First-principles data

Task: estimate the r2SCAN+rVV10 result for Tl2CaNpS4 (P2/m).
Answer: first-neighbor distance r(Np–S) 2.66 Å, first-neighbor distance r(Ca–S) 2.82 Å and first-neighbor distance r(Tl–S) 3.15 Å

Task: estimate the r2SCAN meta-GGA result for Na4O(CO3) (P1, triclinic).
Answer: Bader volume averaged over Na sites 9.8 Å³, Bader volume averaged over C sites 3.3 Å³ and Bader volume averaged over O sites 20.9 Å³